Computed values

1. As4 Cd2 Ge1 in Pnma, Mn replacing As (MnAs) (4-fold site), 1 in 16: DFT-LDA (remark: doubtful: the moment doesn't fit the electron count, so bands are partly filled on this k-mesh) net μ_spin per cell 4.441 μB, largest local spin magnetic moment μ_spin 3.848 μB
2. double perovskite Ca2MnWO6, Nb replacing W (NbW), 1 in 4: r²SCAN+rVV10 (remark: not the ground state) net μ_spin per cell 19 μB, largest local spin magnetic moment μ_spin 4.175 μB